Q: What does HSE06 ΔSCF on r²SCAN+rVV10 geometries give for a surface Ti atom (bonded to 5 O, and to Cl of the adsorbate; 0.8 Å below the adsorbate-free surface's top heavy atom) beside intact adsorbed SiMe3Cl on bare, unpassivated (101) surface of the anatase polymorph of TiO2 (θ = 0.86 nm⁻²) (remark: its lab check passed, but had no case like this; its calibration, in a metal, may not carry over; at best metastable, as a reacted form is lower; less sure for a transition metal in a compound)?
A: The BE(Ti 2p3/2) relative to E_vac of the surface prior to adsorption (single-line experimental calibration) is 463.59 eV.